First-principles data

TiLiRbS$_{3}$ [C2/c]
functional: r²SCAN shifted to the HSE06 gap
computed absorption threshold measured from the band-gap energy: 0.00 eV
direct absorption edge (α = 10 μm⁻¹): 2.58 eV
direct absorption coefficient at 589 nm: 0.00 per μm
ideal PCE at 0.5 μm absorber thickness (direct transitions only): 19.6 %

IrNiTe$_{6}$ [R-3]
functional: r2SCAN
volume-normalized absorption cross section of a small nanosphere in water (400–700 nm): 14 μm²/μm³
volume-normalized absorption cross section of a small nanosphere in water (700–1350 nm): 3.5 μm²/μm³